Within HSE06 ΔSCF on r²SCAN+rVV10 geometries, a C atom (in C2H7HfO3; bonded to 3 H and O; one of 2 alike) of the adsorbed product of the step O-Hf(OMe)3* + H2O → O-Hf(OH)(OMe)2* + MeOH (earlier: Hf(OMe)4 monomer binds at O-H and loses OMe as MeOH) on low-cristobalite SiO2 (101) facet terminated by single silanols at 4.9/nm² (coverage 0.61 per nm²) (remark: not checked against measurements; the product may have lower forms) is found to have a core-level C 1s binding-energy shift (relative to C bonded to 3 H and O in gaseous Hf(OMe)4) of -0.07 eV.